Calculated properties

When LaNiGe₂Sn [I4mm] is calculated with hybrid DFT (HSE06), the bulk elastic modulus is 90 GPa.
When Ga3BN2As2 [Cm] is calculated with PET-MAD-S 1.6 (machine-learned potential), the bulk elastic modulus is 116 GPa.
We ran hybrid DFT (HSE06) on LaRu [P6₃/mmc] and found that its bulk elastic modulus is 92 GPa.
When Rb₃LaBr₆ [R3̄] is calculated with SevenNet-0 (machine-learned potential), the bulk elastic modulus is 8 GPa.
When TiVMoRu [F4̄3m] is calculated with DFT (PBEsol), the bulk elastic modulus is 236 GPa.
We ran DFT (PBEsol) on MgTiZnGa [Pmmm] and found that its bulk elastic modulus is 94 GPa.
When La₂SeO [P4/mmm] is calculated with DFT (PBEsol), the bulk elastic modulus is 93 GPa.
We ran hybrid DFT (HSE06) on YRhGe₃ [I4mm] and found that its bulk elastic modulus is 112 GPa.
We ran DFT (PBEsol) on ordered Mg₀.₂₅Cd₀.₂₅Hg₀.₂₅Zn₀.₂₅Se [Pm] and found that its bulk elastic modulus is 53 GPa.
When Cu₃VSe₃Te [R3m] is calculated with DFT (PBEsol), the bulk elastic modulus is 40 GPa.
We ran MACE-MPA-0 (machine-learned potential) on LaGa3Al [I4mm] and found that its bulk elastic modulus is 62 GPa.
We ran PET-OMat-S (machine-learned potential) on BaSc₂Zn₂ [Cmmm] and found that its bulk elastic modulus is 25 GPa.
We ran PET-OMat-S (machine-learned potential) on VMoSi₄C₆ [P3m1] and found that its bulk elastic modulus is 201 GPa.
When Mn₅As [Cmmm] is calculated with MACE-MPA-0 (machine-learned potential), the bulk elastic modulus is 164 GPa.
When W3Nb [Pmm2] is calculated with DFT (PBEsol), the bulk elastic modulus is 278 GPa.
When HfZr3Ga2 [Fmm2] is calculated with MACE-MPA-0 (machine-learned potential), the bulk elastic modulus is 99 GPa.
When Ac₃LuO₆ [Cm] is calculated with hybrid DFT (HSE06), the bulk elastic modulus is 78 GPa.
When NbNiCuAl [F-43m] is calculated with DFT (PBEsol), the bulk elastic modulus is 184 GPa.
We ran SevenNet-0 (machine-learned potential) on CsZnBiBr6 [P312] and found that its bulk elastic modulus is 12 GPa.
We ran DFT (PBEsol) on Ta₃Mo₂WB₆ [C2] and found that its bulk elastic modulus is 320 GPa.
When Ga3AlP2Sb2 [R3m] is calculated with DFT (PBEsol), the bulk elastic modulus is 63 GPa.
When ordered Cd₀.₄Zn₀.₆S₀.₈Se₀.₂ [R3m] is calculated with PET-OMAD-S (machine-learned potential), the bulk elastic modulus is 65 GPa.
We ran PET-MAD-S 1.6+D3(BJ) (machine-learned potential) on ordered Hf₀.₅Ti₁.₅SiC₃ [P3m1] and found that its bulk elastic modulus is 169 GPa.
We ran PET-OMat-S (machine-learned potential) on TiMoSi₃C₅ [P3m1] and found that its bulk elastic modulus is 186 GPa.
When Hf₂ZrN₄ [C2/m] is calculated with DFT (PBEsol), the bulk elastic modulus is 203 GPa.
When BaNiBr6 [R-3m] is calculated with hybrid DFT (HSE06), the bulk elastic modulus is 10 GPa.
We ran DFT (PBEsol) on Zr₄Ru [I4/m] and found that its bulk elastic modulus is 120 GPa.
When SnPbGe₃Si₃ [Pm] is calculated with DFT (PBEsol), the bulk elastic modulus is 62 GPa.
When Zr2Pt2GaAs [I-42d] is calculated with PET-OMat-S (machine-learned potential), the bulk elastic modulus is 140 GPa.
When Ti2Ru4RhAl3 [P4mm] is calculated with PET-OMat-S (machine-learned potential), the bulk elastic modulus is 197 GPa.
When ordered SnS₀.₂₅Se₀.₅Te₀.₂₅ [P2/m] is calculated with DFT-LDA, the bulk elastic modulus is 57 GPa.
We ran SevenNet-0 (machine-learned potential) on WNi₂ [Cmcm] and found that its bulk elastic modulus is 257 GPa.